DFT results

Q: What does DFT-PBEsol give for the (010) facet of Nb2GeS (Imm2) (d_slab = 6.9 Å)?
A: The surface energy is 2.43 J/m².

Task: estimate the MACE-MPA-0+D3(BJ) (machine-learned potential) result for La2Y2ScAl3O12 (P-4).
Answer: formation energy -3.57 eV per atom

Task: estimate the DFT-PBEsol result for an Al substitutional in hexagonal-diamond germanium (+2.4% equibiaxial strain parallel to (0001), Al doping level 6.25%).
Answer: lattice constant a 4.102 Å, lattice constant c 6.580 Å, mean distance from the doped site to its 4 nearest neighbours 2.488 Å and change in volume per atom 0.312 %

Q: What does DFT-PBE give for the (100) facet of TiNbGeSi3 (C2) (d_slab = 8.4 Å)?
A: The work function is 4.35 eV.